Formula; Symmetry; System; Method; Remark; Energy of substitution [eV]
Ti6Cr2C3N5; P1; O_N (site 4 of 5), 1 in 10; DFT-PBEsol; -; -1.68
trirutile-type NiTa2O6; -; Te_Ta, 1 in 8; r²SCAN+rVV10; doubtful: it includes the strain energy of another functional's geometry; 8.00
galena (PbS); Fm-3m; Ta substituting for Pb, 1 in 16; MACE-MPA-0 (machine-learned potential); -; 0.93
Heusler FeCo2Ge; Fm-3m; As_Co, 1 in 16; DFT-PBEsol; -; 2.46
PtPdNi6; P4/mmm; Mn_Pd, 1 in 4; r²SCAN+rVV10; doubtful: it includes the strain energy of another functional's geometry; -0.87
ScGe2TaO8; I-4m2; S_O (site 1 of 2), 1 in 32; DFT (r2SCAN); -; 4.41
β-GaS; P63/mmc; Bi substituting for S, 1 in 16; DFT (LDA); doubtful: it includes the strain energy of another functional's geometry; 2.71
kotulskite (PdTe); -; P_Te, 1 in 16; DFT-PBEsol; -; 0.54
LaAuBi; P6_3/mmc; Ag_Au, 1 in 12; DFT (r2SCAN); -; 0.44
Ta2CrCo3; R-3m; Ni_Co, 1 in 12; DFT-PBEsol; -; 0.15
CaCrF5; C2/c; O substituting for F (site 2 of 3), 1 in 20; r²SCAN+rVV10; doubtful: it includes the strain energy of another functional's geometry; 2.59
CaH4SeO6; C2/c; S_O (next to 2 H and 1 Se), 1 in 12; TPSS; -; 2.17